Calculated properties

formula	symmetry	system	functional	result
BaSrTa2O6	P4/mmm	Cl_O (site 1 of 3), sublattice concentration 1/24	r2SCAN+D3(BJ)	substitution energy 5.24 eV
Nb2W3	I4/mmm	neutral W-on-Nb antisite, 25-atom cell, W-rich	DFT-r2SCAN	formation energy -0.17 eV
TaNbAs2	Cm	-	DFT-PBEsol	volume 17.1 Å³ per atom
SnGeSSe	R3m	-	PET-OMat-S (machine-learned potential)	lowest optical phonon at the zone centre (negative if imaginary) 62.68 cm⁻¹
Re2AlB2	Cmmm	neutral Al vacancy, 25-atom cell, from the pure elements	DFT (LDA)	formation energy 1.52 eV
Sn2GeSeTe2	P3m1	-	PET-MAD-S 1.6 (machine-learned potential)	shear modulus (Hill average) 18.16 GPa; Young's modulus (Hill average) 44.69 GPa; elastic constant C11 66.92 GPa; elastic constant C12 16.26 GPa; elastic constant C13 20.01 GPa; elastic constant C33 26.39 GPa
GaBAsSb	R3m	V_Sb^×, simulation box of 28 atoms	MS2	net spin moment of the cell 1 μB; largest spin moment on one atom 0.105 μB
Ga2Al3P3As2 (100)	Imm2	t_film = 7.9 Å	PW91	ionization energy 5.50 eV